Simulation summary

According to HSE06 hybrid DFT, Nb3W2 (I4/mmm, no. 139) (remark: without LO-TO splitting) has a highest phonon wavenumber at q = 0 (without LO–TO splitting) of 253 cm^-1.

According to r2SCAN meta-GGA, plutonium monosilicide (Fm-3m, no. 225) (remark: not the ground state; doubtful; without LO-TO splitting) has a highest phonon wavenumber at q = 0 (without LO–TO splitting) of 217 cm^-1.

At the DFT (PBEsol) level, Rb2Sn2PBi (P3m1) (remark: without LO-TO splitting) shows a highest phonon wavenumber at q = 0 (without LO–TO splitting) of 255 cm^-1.

According to rev-vdW-DF2, SBr3 (Cm) (remark: without LO-TO splitting) has a highest phonon wavenumber at q = 0 (without LO–TO splitting) of 335 cm^-1.

At the PET-OMAD-S (machine-learned potential) level, Pt2HgSn4 (R-3m) (remark: without LO-TO splitting) shows a highest phonon wavenumber at q = 0 (without LO–TO splitting) of 157 cm^-1.

At the MACE-MPA-0 (machine-learned potential) level, Ga2TaSbO8 (Cmmm, no. 65) (remark: without LO-TO splitting) shows a highest phonon wavenumber at q = 0 (without LO–TO splitting) of 785 cm^-1.

According to r2SCAN meta-GGA, LaCuGe (P-6m2, no. 187) (-0.75% biaxial strain in the (0001) plane) (remark: without LO-TO splitting) has a highest phonon wavenumber at q = 0 (without LO–TO splitting) of 221 cm^-1.

At the MACE-MPA-0 (machine-learned potential) level, Co4PdPt (Cm, no. 8) (remark: without LO-TO splitting) shows a highest phonon wavenumber at q = 0 (without LO–TO splitting) of 238 cm^-1.

At the PET-OMat-S (machine-learned potential) level, ScGaInYN4 (Pm, no. 6) (remark: without LO-TO splitting) shows a highest phonon wavenumber at q = 0 (without LO–TO splitting) of 603 cm^-1.

At the MACE-MPA-0 (machine-learned potential) level, AgAu2CoIn2 (P3m1, no. 156) (remark: without LO-TO splitting) shows a highest phonon wavenumber at q = 0 (without LO–TO splitting) of 148 cm^-1.

At the CHGNet 0.3.0 (machine-learned potential) level, Hg7O3Cl2 (Pbcm) (remark: without LO-TO splitting) shows a highest phonon wavenumber at q = 0 (without LO–TO splitting) of 434 cm^-1.

At the SevenNet-l3i5 (machine-learned potential) level, SrCaLa4O8 (Amm2, no. 38) (remark: without LO-TO splitting) shows a highest phonon wavenumber at q = 0 (without LO–TO splitting) of 504 cm^-1.

According to PET-OMat-S (machine-learned potential), In4Cd3 (R-3m, no. 166) (remark: doubtful: it relaxed to a cell whose proportions differ from the given one's by over 8%; without LO-TO splitting) has a highest phonon wavenumber at q = 0 (without LO–TO splitting) of 102 cm^-1.

According to DFT (PBEsol), CsNaPdSe2 (Imm2, no. 44) (remark: without LO-TO splitting) has a highest phonon wavenumber at q = 0 (without LO–TO splitting) of 239 cm^-1.

According to r2SCAN meta-GGA, yttrium antimonide (P4/mmm, no. 123) (remark: without LO-TO splitting) has a highest phonon wavenumber at q = 0 (without LO–TO splitting) of 93 cm^-1.

At the MACE-MPA-0 (machine-learned potential) level, Co4Pd5In (P4/mmm, no. 123) (remark: without LO-TO splitting) shows a highest phonon wavenumber at q = 0 (without LO–TO splitting) of 196 cm^-1.

According to HSEsol, Ta5Pb (Cmmm) (remark: without LO-TO splitting) has a highest phonon wavenumber at q = 0 (without LO–TO splitting) of 196 cm^-1.

According to MACE-MPA-0 (machine-learned potential), Fe5Co6Ga (Cmmm) (remark: without LO-TO splitting) has a highest phonon wavenumber at q = 0 (without LO–TO splitting) of 265 cm^-1.

At the DFT (PBEsol) level, Rb2Ag2HfS4 (C222, no. 21) (remark: without LO-TO splitting) shows a highest phonon wavenumber at q = 0 (without LO–TO splitting) of 366 cm^-1.

At the DFT (PBEsol) level, In4BP4Sb (Imm2, no. 44) (remark: without LO-TO splitting) shows a highest phonon wavenumber at q = 0 (without LO–TO splitting) of 463 cm^-1.

According to PET-OMat-S (machine-learned potential), TiNb4N5 (C2/m, no. 12) (remark: without LO-TO splitting) has a highest phonon wavenumber at q = 0 (without LO–TO splitting) of 619 cm^-1.

At the DFT (PBEsol) level, GaAlAs2 (P3m1) (on the lattice of GaAlP2) (remark: without LO-TO splitting) shows a highest phonon wavenumber at q = 0 (without LO–TO splitting) of 425 cm^-1.

At the DFT (PBEsol) level, NbAgCu4 (F-43m) (remark: without LO-TO splitting) shows a highest phonon wavenumber at q = 0 (without LO–TO splitting) of 364 cm^-1.

According to DFT-LDA, MoCu3Se4 (P-43m) (remark: without LO-TO splitting) has a highest phonon wavenumber at q = 0 (without LO–TO splitting) of 293 cm^-1.